hybrid DFT (HSE06) run on intermetallic Fe₅Al₃ in Cmmm, #65, uniaxial strain ∥ [001]: +0.75% (remark: doubtful: the cells may be in different spin or electronic states, so their differences needn't come from the stated change) finished: total magnetic moment per atom = 1.59 μB per atom
DFT (PBEsol) run on RbNaRhF₆ (rubidium sodium rhodium fluoride) in P312, #149 finished: formation enthalpy = -2.18 eV atom⁻¹
DFT (PBEsol) run on GeFe2O4 in Fd-3m finished: total magnetic moment per atom = 1.14 μB per atom
rev-vdW-DF2 run on Sc₂SSeTe in Pm, #6 finished: cell volume per atom = 24.6 A^3/atom
LDA (VWN) run on intermetallic Y₃ZrRh₄ in P4/mmm, #123, under biaxial strain of +2% in the (001) plane finished: N(E) within ~0.2 eV of E_F = 0.635 states/eV per atom
DFT (r2SCAN) run on Pb₃Ge₁₂Si in R3m, #160 finished: crystallographic density D_x = 6.095 g cm⁻³, ⟨d_NN⟩ = 2.509 Å, cell length a = 4.171 Å, lattice parameter c = 82.52 Å, average Pb-site bond length (4 nearest neighbors) = 2.662 Å
PET-MAD-S 1.6 (machine-learned potential) run on Hf4NbN4 in I4/m finished: isotropic shear modulus μ (Hill approximation) = 126.7 GPa, Young's modulus (Voigt–Reuss–Hill average) = 318.0 GPa, c11 = 396.2 GPa, c12 = 148.8 GPa, c13 = 87.51 GPa, c33 = 510.0 GPa
TASK run on NpCo₂Ge₂ (neptunium cobalt germanide) in I4/mmm, #139 finished: total magnetic moment per atom = 0.94 μB per atom